According to r2SCAN meta-GGA, silicon-site arsenic (AsSi) in Ta2RuSi2 (space group C2/m) (1/12 substitution) has a unit-cell edge length a of 8.575 Å, a b of 8.581 Å, a c-axis length of 4.081 Å, an average distance from the dopant site to its 9 nearest neighbors of 2.620 Å and a relative variation of the volume per atom of 0.502 %.

According to r2SCAN meta-GGA, Cs substituting for K (next to 3 As, 6 K and 1 P) in K4ZnAsP (space group R3m) (1 in 16) has a unit-cell edge length a of 5.707 Å, a c-axis length of 26.78 Å, an average distance from the dopant site to its 10 nearest neighbors of 3.784 Å and a relative variation of the volume per atom of 1.917 %.

At the r2SCAN meta-GGA level, silicon-site arsenic (AsSi) in Ti5Si2Bi (space group Fmmm) (1/8 substitution) shows a unit-cell edge length a of 9.398 Å, a b of 9.429 Å, a c-axis length of 12.22 Å, an average distance from the dopant site to its 9 nearest neighbors of 2.611 Å and a relative variation of the volume per atom of 0.096 %.

At the r2SCAN+D3(BJ) level, ordered GaTe0.5Se0.5 (space group P3m1) shows a unit-cell edge length a of 3.921 Å and a c-axis length of 24.64 Å.